Computed values

compound & space group & system & theory & remark & result & expt. \\
\hline
AcN & Fm-3m & - & r2SCAN, for its lowest face & - & surface energy 0.52 J/m²; surface IP 2.63 eV & - \\
Tl2WSe4 & C222 & (001) surface & HSE06, with the vacuum from r2SCAN+rVV10 & - & ionisation energy calculated with HSE06 5.41 eV; HSE06 electron affinity of the most stable surface 4.10 eV & - \\
CuNiF4 & Cmmm & - & r²SCAN & - & volume per atom 11.4 A^3/atom & - \\
Hf2TiO3 & P-62m & - & r²SCAN & - & enthalpy of formation -2.75 eV per atom & - \\
BaInSiH(11-20) surface & P3m1 & - & r2SCAN+rVV10 & - & E_vac − E_VBM 3.85 eV & - \\
GaAcO3(10-11) surface & R-3c & - & r²SCAN & - & surface energy per unit area 1.49 J/m² & - \\
LaGa2 & P4/nmm & - & GGA-PBE & - & theoretical electronic band gap 0.00 eV & LaGa2 (P6/mmm): band gap 0 eV (a metal, no gap) \\
TiNb5B6S6 & P31m & compare: mixture & RPBE & - & V0 (RPBE) 17.10 A^3/atom; ΔEf (RPBE) -0.939 eV per atom & - \\
Cs2CuNbTe4 & C2 & - & r2SCAN+rVV10 & - & enthalpy of formation -0.82 eV per atom & - \\
ScPSe & P4/nmm & - & r2SCAN+rVV10 & - & enthalpy of formation -1.42 eV per atom & - \\
Li3O(OH) & Ima2 & - & rev-vdW-DF2 & - & volume per atom 8.4 A^3/atom & - \\
Ce-activated {Y7Ca5}[Mg5Hf3](Si7Al5)O48 & - & - & VASP (PBE) & - & luminescence energy 2.338 eV; vibrational linewidth at room temperature 238 meV & - \\
Sr2CuO2I & Pmmn & - & HSE & - & theoretical electronic band gap 3.61 eV & - \\
Nb4VSn2Si & I4/mcm & - & r²SCAN & - & ρ 8.11 g/cm³; energy above the convex hull of competing phases -8 meV/atom; cohesive energy 5.60 eV per atom; electronic DOS g(EF) 0.38 per eV per atom & - \\
Th2PtSnGe2 & Imm2 & - & r2SCAN+rVV10 & - & enthalpy of formation -0.81 eV per atom & - \\
rock-salt ThS & - & - & r2SCAN+rVV10 & - & ρ 9.45 g/cm³; energy above the convex hull of competing phases -197 meV/atom; cohesive energy 6.83 eV per atom; electronic DOS g(EF) 0.62 per eV per atom & density 9.54 g/cm³ (NaCl type, X-ray density, X-ray diffraction), cohesive energy 6.55 eV per atom (heat of atomization) \\
CsNO2 & Cm & (100) surface & r2SCAN+rVV10 & - & surface energy per unit area 0.15 J/m² & - \\
CuGaSe2:Mg ([Mg] = 10^17 cm⁻³, growth temperature 950 °C, anion share 1, Cu share 0.7) & - & - & VASP (PBEsol with hybrid band edges) & a lower limit & log10 concentration at the solubility limit (at./cm³) 21.50 & - \\
Sc2Mg2Rh7P6(1 1 1) surface & Pn-3m & - & RPBE & - & energy of carbon adsorption with the revised Perdew–Burke–Ernzerhof (RPBE) functional 2.85 eV; CH3 adsorption energy using the revised PBE functional of Hammer, Hansen and Nørskov 0.76 eV; relative adsorption energy Ead(C) − Ead(CH3) at the RPBE level 2.09 eV & - \\
Pb2Sn(PO4)2 & C2/c & - & vdW-DF3-opt2 & - & volume per atom 13.8 A^3/atom & - \\
ZnTe, doped with 10^20.2 cm⁻³ As, grown at 250 °C with anion share 0.23 and 10^−1 bar of hydrogen, annealed at 250 °C & - & - & VASP (PBEsol) & - & log10 hole carrier concentration (cm-3) 20.20; dopant chemical potential relative to saturation 0.308 eV & - \\
Eu2O2S & P-3m1 & - & r²SCAN & - & maximum magnetic moment on an individual atom 6.02 μ_B; magnetic polarization J 1.59 T; abs(P(EF)) 100 %; energy gain of the FM state over the most stable alternative spin configuration 10 meV per magnetic atom & - \\
Mg ZIF with Cl at position 2 and H at 4 and 5 & - & - & our DFT code (rVV10) & - & refractive index n 1.315; relative static permittivity εr(0) 2.01; ρ 0.857 g/cm³ & - \\
LaRh6GaGe3 & Amm2 & - & r²SCAN & - & magnetic moment per atom 0.00 μB/atom & - \\
CsCl-type LaZn & Pm-3m & (110) surface & GGA-PBE & - & surface energy per unit area 0.77 J/m² & - \\
Mg2Ga(2 1 1) surface & I4/mcm & - & r²SCAN & - & work function φ 3.82 eV & - \\
MoSe2: monolayer MoSe2 with 1 F, 1 Mo and 1 O added, and 1 Se removed, structure 68348e & - & - & our DFT code (PBEsol) & - & E − E_initial -2.62 eV & - \\
NaAlSi3(0001) surface & P3m1 & same orientation, cut at a different position & r2SCAN+rVV10 & - & surface energy per unit area 0.78 J/m² & - \\
BaPd2Ga2 & C2/c & - & r²SCAN & - & ρ 7.23 g/cm³; energy above the convex hull of competing phases 20 meV/atom; cohesive energy 3.90 eV per atom; electronic DOS g(EF) 0.39 per eV per atom & - \\
MoTe2, doped with 10^18.5 cm⁻³ Sb, grown at 650 °C with anion share 0 & - & - & our DFT code (r2SCAN) & - & log10 hole carrier concentration (cm-3) 18.04; acceptor ionization energy EA 0.121 eV; log10 concentration at the solubility limit (at./cm³) 19.23; dopant chemical potential relative to saturation -0.158 eV & - \\
Ba4NTe2Cl & P4mm & - & r2SCAN+rVV10 & - & magnetic moment per atom 0.00 μB/atom & - \\
ThP2(1 1 1) surface & Pnma & - & r2SCAN+rVV10 & - & work function φ 3.16 eV & - \\